Computed values

According to RPBE//rev-vdW-DF2, the reaction O2* → 2 O* on Ru(10-15) precovered with 0.6 cymene per nm² (1.69 nm² cell, cymene: p-cymene) (remark: not checked against measurements; an adsorbed state may be short-lived; it may split as it lands; the search may have missed a lower arrangement of the layer) has a reaction energy at infinite separation of the adsorbed species of -3.52 eV.
At the PW6B95-D3(BJ)//ωB97X-D3(BJ) level, an intermediate of the gas-phase abstraction WO2Cl2 + GeH3 → WO2Cl + GeH3Cl (doublet, with both the old and the new bonds, off the path) (remark: not checked against measurements; strong spin-orbit coupling is left out) shows a 298 K enthalpy referenced to the isolated reactants of -21.1 kJ mol⁻¹.
At the r2SCAN molecular dynamics level, the recoil ejection of Hf from the surface of hydroxylated monoclinic HfO2(-111) (2.3 terminal and 2.3 bridging OH per nm²) with OH replaced by F at 4.6 per nm² (Hf given momentum along the outward surface normal, 5 Hf-O and 2 Hf-F bonds to the rest of the surface, Δz = 1.19 Å below the highest atom, 1.31 nm² cell, 0 K) (remark: not checked against measurements; may be off, as the trajectory didn't conserve energy well; it passes close to another atom) shows an ejection threshold energy, Hf leaving as HfF2O of 22.7 eV.
At the rev-vdW-DF2 level, the band of the S-H stretch of SH bonded to Ge (one mode per cell) on (2×1)-reconstructed Ge(100) surface with each dimer capped by one SH and one H and all SH on the same side of the row (1.3 nm² per periodic cell) (remark: not checked against measurements) shows an infrared intensity per cell for polarization perpendicular to the surface of 0.0 km/mol.
At the HSE06 on r2SCAN geometries level, a Zn atom (bonded to 4 O; 3.56 Å from the defect) at interstitial H (charge +1; as a hydroxyl; nearest metals Ga at 2.4 Å, Zn at 2.6 Å, Zn at 2.7 Å, In at 2.7 Å and Ga at 3.0 Å) in amorphous In-Ga-Zn-O (In:Ga:Zn = 2:1:3) (remark: such values missed their lab check; a learned potential made the glass) shows a ⁶⁷Zn NQCC (C_Q) of 21.6 MHz.
According to RPBE//rev-vdW-DF2, H transfer from adsorbed CH4 to the Mo/Si-terminated tetragonal MoSi2(110) surface to give CH3* and H* (remark: the reactant is unbound in this method, so this means little) has an Ea from the adsorbed reactant of 1.05 eV.
According to ωB97M-V/SMD//B3LYP-D4, Ge–O bond cleavage in Ge(OH)-OGeOH (a cluster model of GeO) by F⁻ in aqueous solution (extra explicit waters: 3, etchant: 1 M, mechanism: associative) (remark: this method missed its lab check; no saddle was found, so a constrained structure stands in for it) has an electronic energy of the first transition state (Ge-O bond formation) relative to the separated reactants of -38.3 kJ mol⁻¹.
According to r2SCAN+rVV10, the band of the bend of NH bonded to Al and Hf (mixed with the bend of NH bonded to three Al; the higher in wavenumber of 2 such; one mode per cell) at the reacting site before the step N-H* + N-Hf(NH2)3* → (N)2Hf(NH2)2* + NH3 (earlier: HfCl4 binds at N-H and loses Cl as HCl, then NH3 replaces the grafted group's Cl with NH2, releasing HCl (three times)) on (10-10) surface of AlN with one NH2 group bonded to each outermost aluminum and one hydrogen atom to each outermost nitrogen (0.9 nm² per periodic cell) (remark: not checked against measurements) has an infrared intensity per cell for polarization perpendicular to the surface of 87 km/mol.
At the HISS level, interstitial O near the interface of amorphous HfO2 on amorphous InGa3Zn2O8 (2.5 Å into the amorphous HfO2 from interface 1, bonded to 2 Hf + 1 O at charge +2, bonded to 3 Hf + 1 Zn at charge -2, Fermi level at the VBM of amorphous InGa3Zn2O8, against O2 molecules) (remark: one site in one model; its depth differs with its charge; not checked against measurements) shows an E_form(q = +2) of -2.59 eV.
According to r²SCAN, an O atom (bonded to 3 Ga; 2.66 Å from the defect) at an O vacancy with one H 2.1 Å away (charge -1; as H on metal; the missing O was bonded to 3 Ga; the metals nearest to the vacant site are Ga at 1.4 Å, Ga at 1.6 Å, Ga at 2.2 Å, Ga at 3.2 Å and Ga at 3.6 Å) in Ga2O3 in the amorphous phase (remark: such values missed their lab check; a learned potential made the glass; metals trap two of the electrons) has a nuclear quadrupole coupling constant C_Q of ¹⁷O of 5.31 MHz and an EFG asymmetry parameter η of 0.17.
At the rev-vdW-DF2 level, the Mo(acac)3* → Mo(CH3C(O)CC(CH3)O)(acac)2* + H* step on molybdenum (110) bearing 1.1 adsorbed acetylacetonate per nm² (1.75 nm² cell, acac: acetylacetonate) (remark: this method missed its lab check on clean surfaces' barriers; the layer rearranges into a higher form than its reference, and a lower one may exist; the search may have missed a lower arrangement of the layer) shows an Ea from the adsorbed reactant of 0.36 eV, an ETS relative to the gas-phase reactant of -5.76 eV and a transition-state destabilization relative to the clean surface, both energies referenced to the gas (positive = less stable) of 0.43 eV.
At the transition-state theory with Eckart tunneling on PBE0-D3(BJ)//ωB97X-D3(BJ) level, the gas-phase oxidative insertion of Rh(Me-amd)(CO)2 into CH3OH to form RhH(Me-amd)(CH3O)(CO)2 (Me-amd: N,N'-dimethylacetamidinate) (remark: the same calculation in ωB97M-V missed its lab check on rates; may be far slower at low pressure) shows a log10 k at 100 °C (high-pressure limit, k in cm³ molecule⁻¹ s⁻¹) of -38.8, a log10 k at 200 °C (high-pressure limit, k in cm³ molecule⁻¹ s⁻¹) of -33.7, a log10 k at 300 °C (high-pressure limit, k in cm³ molecule⁻¹ s⁻¹) of -30.4 and a log10 k at 400 °C (high-pressure limit, k in cm³ molecule⁻¹ s⁻¹) of -28.0.